Computed values

alpha-aluminum oxide (R-3c), Mg replacing Al adjacent to a vacant O site, spin state with total moment 1 μB for defect charge 0 and 0 μB for defect charge -1 by HISS → ΔQ in the one-dimensional configuration coordinate diagram (0/-1) 1.78 amu^½ Å, largest atom displacement on changing charge state, 0/-1 0.23 Å
zirconium orthosilicate (ZrSiO4) (I4_1/amd), N replacing O, overall spin moment 1 μB when the defect charge is +2, 0 μB when it is +1, metastable arrangement when it is +2 by DD-r²SCAN (remark: one charge is never the lowest (negative U); the same atoms are lower as another defect) → ΔQ in the one-dimensional configuration coordinate diagram (+2/+1) 2.13 amu^½ Å, largest atom displacement on changing charge state, +2/+1 0.22 Å
zinc-blende SiGe (F-43m), B on Si's site next to a vacancy of Si, an ordered alloy, net spin 0 μB at charge +1 and 1 μB at charge 0 by DFT-r2SCAN (remark: the same atoms are lower as another defect; one charge would lose its carrier to a band) → ΔQ in the one-dimensional configuration coordinate diagram (+1/0) 1.99 amu^½ Å, largest atom displacement on changing charge state, +1/0 0.13 Å
cubic diamond (carbon), Pt at a substitutional site, spin state with total moment 0 μB for defect charge +2 and 1 μB for defect charge +1 by DFT-r2SCAN → ΔQ in the one-dimensional configuration coordinate diagram (+2/+1) 1.51 amu^½ Å, largest atom displacement on changing charge state, +2/+1 0.11 Å